Simulation summary

crystal & system & functional & remark & log10 of the site-normalised net rate (s⁻¹) at 150 °C, parallel reactions not considered & log10 of the site-normalised net rate (s⁻¹) at 250 °C, parallel reactions not considered & log10 of the site-normalised net rate (s⁻¹) at 350 °C, parallel reactions not considered & log10 of the site-normalised net rate (s⁻¹) at 450 °C, parallel reactions not considered \\
\hline
a-HfO$_2$ with a surface OH coverage of 6.7 per nm² & reaction acetone → acetone* (bound by its C and its O), 1.19 nm² slab cell, gas phase at 10 Pa & transition-state theory on HSE06-D3(BJ)//r2SCAN+rVV10 & r2SCAN+rVV10 missed its lab check on sticking probabilities; one patch of a glass that a learned potential made; the product can fall back, so it assumes a further step that takes 1 s; with estimated vibrations & -8.8 & -10.1 & -10.9 & -11.5 \\